| Compound | Space group | System | Functional | Remark | Result |
|---|---|---|---|---|---|
| Ti2Al5 | I4/mmm | vanadium atom occupying a Ti lattice site, site fraction 1/10 | DFT (r2SCAN) | - | density of states within about 0.4 eV of the Fermi level 0.655 states/eV per atom |
| Zr2NiAu3Al2 | P3m1 | point defect Ti_Zr (next to 6 Al, 7 Au and 1 Ni), 12.5% Ti substitution | BEEF-vdW | - | density of states within about 0.4 eV of the Fermi level 0.532 states/eV per atom |
| NbMo2Se4Te2 | - | Bi substituting for Mo (next to 6 Se) in a sheet, 1 in 6 | DFT (r2SCAN) | - | density of states within about 0.4 eV of the Fermi level 0.480 states/eV per atom |
| LaRuGeSi2 | I4mm | Lu substituting for La, 1 in 9 | DFT-PBEsol | - | density of states within about 0.4 eV of the Fermi level 0.368 states/eV per atom |
| Mg3Ni2Ga | Fd-3m | point defect V_Ga[0], calculated in a cell of 24 atoms | DFT (r2SCAN) | - | density of states within about 0.4 eV of the Fermi level 0.527 states/eV per atom |
| Y2PtAl | P4/mmm | neutral Al vacancy, 32-atom cell | DFT-PBEsol | - | density of states within about 0.4 eV of the Fermi level 0.532 states/eV per atom |
| Y2AuZn | P4/mmm | - | HSE12 | - | density of states within about 0.4 eV of the Fermi level 0.418 states/eV per atom |
| Sc2Cu2Bi | P4/mbm | neutral Cu vacancy, 30-atom cell | r²SCAN+rVV10 | - | density of states within about 0.4 eV of the Fermi level 0.540 states/eV per atom |
| A15 V3Ge | Pm-3n | point defect Lu_V, site fraction 1/24 | rev-vdW-DF2 | - | density of states within about 0.4 eV of the Fermi level 1.203 states/eV per atom |
| SrCa3Zn2 | P4mm | point defect V_Sr[0], calculated in a cell of 24 atoms | r²SCAN+SOC | - | density of states within about 0.4 eV of the Fermi level 0.835 states/eV per atom |
| Zr5Sn3P | P63/mcm | - | r²SCAN+SOC | - | density of states within about 0.4 eV of the Fermi level 0.489 states/eV per atom |
| PbGeTe6 | P4/mmm | - | SG4 | - | density of states within about 0.4 eV of the Fermi level 0.429 states/eV per atom; energy of mixing from PbTe3 and GeTe3 in the P4/mmm structure 15.89 meV/atom |
| Ti4Co7Ge6 | Im-3m | As substituting for Ge, 1 in 12 | HISS | - | density of states within about 0.4 eV of the Fermi level 0.638 states/eV per atom |
| MgYNiCu | F-43m | point defect V_Cu[0], calculated in a cell of 32 atoms | DFT (r2SCAN) | - | density of states within about 0.4 eV of the Fermi level 0.656 states/eV per atom |
| Zr2MoGe2 | P4/mbm | - | optB86b-vdW | - | density of states within about 0.4 eV of the Fermi level 0.397 states/eV per atom |
| Co3SiGe | Cm | - | DFT (r2SCAN) | - | density of states within about 0.4 eV of the Fermi level 0.443 states/eV per atom; energy of mixing from Co3Si2 and Co3Ge2 in the P-3m1 structure 16.18 meV/atom |
| TiTaSn4 | I4/mcm | point defect Hf_Ti, site fraction 1/4 | r²SCAN+SOC | - | density of states within about 0.4 eV of the Fermi level 0.550 states/eV per atom |
| Co2GaGe | Fm-3m | - | DFT (r2SCAN) | - | density of states within about 0.4 eV of the Fermi level 0.339 states/eV per atom; spin polarisation near the Fermi level 20.24 %; largest spin moment on one atom 0.814 μB |
| Sr2Pd4AuGa3 | P-4m2 | neutral Au interstitial, 30-atom cell | DFT-PBEsol | doubtful: a label or description may not fit the structure that was computed | density of states within about 0.4 eV of the Fermi level 0.439 states/eV per atom |
| CeYRh2P2 | Pc | - | HISS | - | density of states within about 0.4 eV of the Fermi level 0.433 states/eV per atom |
| Au3In4Sn2 | P-3m1 | point defect V_Sn[0], calculated in a cell of 36 atoms | hybrid DFT (HSE06) | - | density of states within about 0.4 eV of the Fermi level 0.334 states/eV per atom |
| La2Rh3ZnSi4 | P-4m2 | point defect Au_Rh (5-fold site), site fraction 1/12 | HSE12s | - | density of states within about 0.4 eV of the Fermi level 0.438 states/eV per atom |
| Hf3S5Te | P3m1 | Bi substituting for Te, 1 in 4 | rVV10 | doubtful | density of states within about 0.4 eV of the Fermi level 0.253 states/eV per atom |
| alpha-MoB2 | - | point defect Zr_Mo, 5.56% Zr substitution | mBEEF | - | density of states within about 0.4 eV of the Fermi level 0.466 states/eV per atom |